Calculated properties

r2SCAN gives Ag5MgLa6 (Immm, orthorhombic) a shortest La–Ag bond length of 3.18 Å and a shortest La–Mg bond length of 3.39 Å.